Computed values

## low-density a-InGaZnO4 (ρ = 5.24 g/cm³), O atom (bonded to 1 In, 2 Ga and 1 Zn at 1.91 to 2.21 Å), defect-free, quenched sample 1
LAK on r²SCAN geometries results
remark: such values missed their lab check; a learned potential made the glass
¹⁷O quadrupole coupling constant (C_Q): 3.67 MHz

## reaction Rh(cod)Cp(g) + 13/2 N2H4(g) → Rh(s) + 13 HCN(g) + 15 H2(g), cod: 1,5-cyclooctadiene
CCSD(T) with measured sublimation enthalpies results
enthalpy of reaction at 298 K: 9.02 eV

## wurtzite AlN with Ca on 12.5% of the cation sites and compensating vacancies on 4.17% of the N sites, stress-free, one quasi-random Al42Ca6N46 cell
GGA-PBEsol results
static k value perpendicular to the c-axis at fixed strain: 9.99
εzz (static, z ∥ c) at constant strain: 12.15

## formation of the H2O⁺/TiF4⁻ ion pair in electron collisions with free TiF4(OH2) molecules
B2GP-PLYP-D3(BJ)//ωB97X-D3(BJ) results
remark: not checked against measurements
thermochemical threshold at 0 K: 11.32 eV